Q: What does r²SCAN give for BeGeN2 (Pna2_1)?
A: The atomic volume is 9.2 A^3/atom.

Q: What does r²SCAN+rVV10 give for Fm-3m BaO(100) on P-4m2 AlInP2(100) [zincblende (110)]?
A: The ideal work of separation (W_sep) is 1.01 J/m², the shortest interfacial contact distance is 1.77 Å and the dipole potential step across the interface is -2.97 eV.

Q: What does r²SCAN give for Ni4Zn2Si (P4/mmm)?
A: The ρ is 7.88 g/cc, the decomposition energy (negative if stable) is 93 meV/atom, the cohesive energy per atom is 4.02 eV per atom and the total density of states (TDOS) at EF is 0.25 per eV per atom.

Q: What does r²SCAN+rVV10 give for Fm-3m PbF2(110) on Fm-3m PbSe(110)?
A: The ideal work of separation (W_sep) is 0.600 J/m², the shortest interfacial contact distance is 2.63 Å and the dipole potential step across the interface is -0.511 eV.